DFT results

- trigonal MgZn5O6 (space group P3m1, #156), neutral point defect V_O (site 1 of 6), 36 atoms/cell: DFT (PBEsol) mean outward NN displacement Δr around the defect -0.216 Å, greatest distance moved by any host atom 0.311 Å
- monoclinic HfTi2N3 (space group P2/m, #10), neutral point defect V_Ti (site 1 of 3), 24 atoms/cell: DFT (PBE) mean outward NN displacement Δr around the defect 0.107 Å, greatest distance moved by any host atom 0.131 Å
- Li2MgPb (space group Fm-3m), neutral Pb vacancy, 32-atom cell: r2SCAN meta-GGA mean outward NN displacement Δr around the defect -0.035 Å, greatest distance moved by any host atom 0.120 Å
- tetragonal NaScHgCd (space group P4mm, #99), neutral point defect Sc_Cd, 32 atoms/cell: DFT (PBEsol) mean outward NN displacement Δr around the defect 0.024 Å, greatest distance moved by any host atom 0.320 Å
- monoclinic TiGeSi (space group C2/c, #15), neutral point defect V_Ti, 36 atoms/cell: DFT (PBE) mean outward NN displacement Δr around the defect -0.042 Å, greatest distance moved by any host atom 0.192 Å
- trigonal Ge3Si (space group P3m1, #156), neutral point defect V_Si (site 1 of 3), 36 atoms/cell: DFT (PBE) mean outward NN displacement Δr around the defect -0.256 Å, greatest distance moved by any host atom 0.273 Å
- tetragonal TaNb2Ru9 (space group P4/mmm, #123), neutral point defect V_Ru (site 3 of 4), 24 atoms/cell: DFT (PBE) mean outward NN displacement Δr around the defect -0.041 Å, greatest distance moved by any host atom 0.084 Å
- cubic Fe4Co3Pd (space group Im-3m, #229), neutral point defect V_Co, 32 atoms/cell: DFT (PBEsol) mean outward NN displacement Δr around the defect -0.115 Å, greatest distance moved by any host atom 0.115 Å